Computed values

Ba5Mg (P-62m) by HISS → lowest optical phonon at the zone centre (negative if imaginary) 28.30 cm⁻¹
ordered Cd$_{0.8}$Hg$_{0.2}$S$_{0.2}$Te$_{0.8}$ (Cm, monoclinic) by PET-OMAD-S (machine-learned potential) → lowest optical phonon at the zone centre (negative if imaginary) 23.55 cm⁻¹
LaTaN$_2$O (P4mm, tetragonal) by SevenNet-l3i5+D3(BJ) (machine-learned potential) → lowest optical phonon at the zone centre (negative if imaginary) 84.16 cm⁻¹
Pt3Au2Ga2 (R-3m) by DFT-r2SCAN → lowest optical phonon at the zone centre (negative if imaginary) 60.16 cm⁻¹
titanium palladium selenide Ti$_6$PdSe$_2$ (P$\bar{6}$2m, hexagonal) by PET-OMat-S (machine-learned potential) → lowest optical phonon at the zone centre (negative if imaginary) 105.0 cm⁻¹
AuBSe$_2$ (I$\bar{4}$2d, tetragonal) by DFT-PBEsol → lowest optical phonon at the zone centre (negative if imaginary) -26.58 cm⁻¹
MnRhNiAl intermetallic (Pmmm, orthorhombic) by DFT (LDA) → lowest optical phonon at the zone centre (negative if imaginary) 167.9 cm⁻¹
Ba4Ti3Se10 (I4/mmm) by SevenNet-l3i5 (machine-learned potential) → lowest optical phonon at the zone centre (negative if imaginary) -50.31 cm⁻¹
Mg$_6$Pt$_2$Ag intermetallic (P$\bar{3}$m1, trigonal) by DFT-HSE06 → lowest optical phonon at the zone centre (negative if imaginary) 37.20 cm⁻¹
potassium gold hydride KAuH$_3$ (I4/mmm, tetragonal) by vdW-DF2 → lowest optical phonon at the zone centre (negative if imaginary) 56.54 cm⁻¹
strontium titanium hydride SrTiH$_4$ (R$\bar{3}$m, rhombohedral), under 6 GPa by DFT-HSE06 → lowest optical phonon at the zone centre (negative if imaginary) 137.2 cm⁻¹
barium hafnium oxide Ba$_4$Hf$_3$O$_{10}$ (I4/mmm, tetragonal) by MACE-MPA-0 (machine-learned potential) → lowest optical phonon at the zone centre (negative if imaginary) 50.36 cm⁻¹
Ti$_3$Nb$_3$Ir$_2$ intermetallic (Pmm2, orthorhombic) by DFT-PBEsol → lowest optical phonon at the zone centre (negative if imaginary) 118.5 cm⁻¹
rubidium lithium tungsten oxide RbLiWO$_4$ (P6$_3$, hexagonal) by PET-OMat-S (machine-learned potential) → lowest optical phonon at the zone centre (negative if imaginary) 27.83 cm⁻¹
ordered CdHf$_{0.5}$Zr$_{0.5}$N$_2$ (P2/m, monoclinic) by PET-MAD-S 1.6 (machine-learned potential) → lowest optical phonon at the zone centre (negative if imaginary) 83.75 cm⁻¹
nickel indium oxide NiIn$_2$O$_4$ (Imma, orthorhombic) by MACE-MPA-0 (machine-learned potential) → lowest optical phonon at the zone centre (negative if imaginary) 97.06 cm⁻¹
Co$_2$Cu$_2$Ni$_3$ intermetallic (R3m, rhombohedral) by EAM (force field) → lowest optical phonon at the zone centre (negative if imaginary) 56.20 cm⁻¹
ordered Zn$_{0.5}$Hg$_{0.5}$S$_{0.25}$Se$_{0.75}$ (R3m, rhombohedral) by PET-MAD-S 1.6 (machine-learned potential) → lowest optical phonon at the zone centre (negative if imaginary) 17.44 cm⁻¹
magnesium lanthanum tantalum oxide Mg$_2$LaTaO$_6$ (R3, rhombohedral) by DFT-PBEsol → lowest optical phonon at the zone centre (negative if imaginary) 112.9 cm⁻¹, mean electronic relative permittivity 4.351, long-wavelength refractive index (mean over directions) 2.086, birefringence (extraordinary less ordinary index) -0.071
Li$_2$BeSn intermetallic (F$\bar{4}$3m, cubic) by DFT-r2SCAN → lowest optical phonon at the zone centre (negative if imaginary) 255.9 cm⁻¹
gold aluminum indium selenide AuAl$_3$In$_2$Se$_8$ (P$\bar{4}$, tetragonal) by DFT-PBEsol → lowest optical phonon at the zone centre (negative if imaginary) 16.69 cm⁻¹, onset of strong absorption (10 per μm) 2.265 eV, reflectance at 589 nm 29.03 %, refractive index at 589 nm 3.283, extinction coefficient at 589 nm 0.400, refractive index at 193 nm 1.883
Rb$_2$PbSe$_2$O$_8$ (R$\bar{3}$m, rhombohedral) by SevenNet-l3i5 (machine-learned potential) → lowest optical phonon at the zone centre (negative if imaginary) -30.80 cm⁻¹
Nb4FeIr3 (I4/mmm) by DFT-r2SCAN → lowest optical phonon at the zone centre (negative if imaginary) 85.91 cm⁻¹
Ta$_2$TiSiC$_4$ (P3m1, trigonal) by PET-MAD-S 1.6 (machine-learned potential) → lowest optical phonon at the zone centre (negative if imaginary) 91.23 cm⁻¹